At the hybrid DFT (HSE06) level, Y4P4TeSe3 in Cm shows a calculated E_gap of 0.0 eV.

At the DFT-LDA level, a (110)-oriented tetragonal VPdAu surface in I4mm (5.8 Å film) (remark: doubtful: it includes the strain energy of another functional's geometry) shows a γ_surf of 2.3 J/m2.

According to vdW-DF, the neutral point defect V_Ir in tetragonal IrZnGa₄ in I4/mcm (24-atom cell, from the pure elements) (remark: doubtful: it includes the strain energy of another functional's geometry) has a formation enthalpy of 1.2 eV.

At the DFT (r2SCAN) level, Fr2CdSe2 in Ibam shows a cell length a of 7.742 Å, a unit-cell edge length b of 14.87 Å and a c-axis length of 7.074 Å.

According to HISS, the (100) surface of Na3TaS4 in I-42m (6.2 Å film) has a calculated E_gap of 4.0 eV.

At the DFT-LDA level, Fe5Ga in C2/m shows a magnetic moment per atom of 1.9 μB/atom.

According to hybrid DFT (HSE06), Pb6SSe3Te2 in P4mm has a cell length a of 4.433 Å and a c-axis length of 18.99 Å.

At the r²SCAN+SOC level, a (100)-oriented monoclinic La₄GaSb surface in C2/c (12.3 Å film) shows a γ_surf of 1.0 J/m2.

According to hybrid DFT (HSE06), a (001)-oriented orthorhombic Y₂Pt surface in Pnma (13.1 Å film) has a calculated E_gap of 0.0 eV.

At the DFT (r2SCAN) level, the point defect Ge_In (site 2 of 3) in tetragonal Ag₃CuIn₄Te₈ in P4̄ (1 in 8) shows a cell length a of 6.426 Å, a c-axis length of 12.78 Å, an average distance from the impurity site to the 4 nearest atoms of 2.769 Å and an atomic volume change ΔΩ/Ω0 of -0.415 %.

According to GW (G₀W₀@r²SCAN), a (100)-oriented orthorhombic CdZn₂Te₃ surface in Cmc2₁ (6.6 Å film) has a calculated E_gap of 3.8 eV.

At the DFT (PBEsol) level, the point defect Au_Pd in rhombohedral Mg₃Pd₃In in R3̄m (1 in 12) shows a substitution energy of 0.5 eV.

At the r²SCAN+SOC level, the point defect Hf_Zr (site 3 of 3) in tetragonal Zr₅Ru in P4/mmm (1 in 20) shows a DOS near EF (about ±0.4 eV) of 1.061 states/eV per atom.

According to DFT (r2SCAN), the neutral point defect V_Al (12-fold site) in orthorhombic ZrCu₄Al₈ in Immm (26-atom cell) has a mean outward displacement of first-shell atoms from the defect site of -0.079 Å and a maximum host-atom displacement of 0.404 Å.

According to DFT (r2SCAN), the neutral point defect V_Cu in cubic Ni₃CuAl₄ in Im3̄m (32-atom cell) has a mean outward displacement of first-shell atoms from the defect site of -0.073 Å and a maximum host-atom displacement of 0.073 Å.

At the DFT (r2SCAN) level, Ge substituting for B in Mg3BN3 in P4/mmm (1 in 8) (remark: doubtful) shows a total magnetic moment per cell of 0.333 μ_B and a maximum site-projected spin moment of 0.154 μ_B.